Task: estimate the r2SCAN+D3(BJ)-ATM result for Cs2Ag2Cd2Te3Se (C2, No. 5).
Answer: static dielectric constant ε0 12.0

Task: estimate the DFT (PBEsol) result for Al4PAs2Sb (P-4m2, No. 115) (remark: doubtful).
Answer: static dielectric constant ε0 12.0